Computed values

| Formula | Symmetry | Theory | Vibrational free energy (50 K) [meV/atom] | Vibrational free energy (100 K) [meV/atom] | Vibrational free energy (200 K) [meV/atom] | Vibrational free energy (298 K) [meV/atom] | Vibrational free energy (600 K) [meV/atom] | Vibrational free energy (1000 K) [meV/atom] |
|---|---|---|---|---|---|---|---|---|
| Mn2VO5 | C2/c | r2SCAN+U | 68 | 67 | 57 | 41 | -46 | -216 |
| CdGaON | Pca21 | r²SCAN | 62 | 60 | 48 | 29 | -67 | -249 |
| Zn2CoTeO6 | C2/c | r2SCAN+U | 67 | 66 | 57 | 41 | -44 | -213 |
| ordered Ca2Ge0.5Si0.5 | R-3m | r²SCAN | 30 | 26 | 8 | -22 | -156 | -393 |